First-principles data

monoclinic PtSnS2Se2 [P2/m], freestanding sheet, 2 monolayers
functional: r2SCAN+D3(BJ)
electron affinity: 4.81 eV